Calculated properties

## BaO (Cmcm)
the learned potential PET-MAD, at its own relaxed structure and not DFT's results
MLIP-relaxed volume: 21.63 Å3/atom
MLIP formation energy (MLIP-relaxed structures): -2.672 eV atom⁻¹
MLIP energy above competing phases (MLIP-relaxed structures): 119 meV per atom
observed: BaO (cubic, Fm-3m): formation enthalpy = -548.1 kJ/mol, or -2.84 eV/atom (298 K)